DFT results

Crystal  Space group  Method  avg. distance from Mo to its 4 NNs [Å]
MoCrC  Ima2, No. 46  r2SCAN meta-GGA  2.242